First-principles data

Calculations on CrErO4 in I41/amd (bands: r2scan) with constrained RPA (on r²SCAN's bands without spin) yield a cRPA Hubbard U for the frontier d bands of 3.8 eV, an intra-atomic exchange parameter J_cRPA for the frontier d states of 0.40 eV, a U/W (cRPA, frontier d bands) of 3.56 and an energy cost of moving an electron between two ions divided by the hopping broadening of its orbitals of 4.00.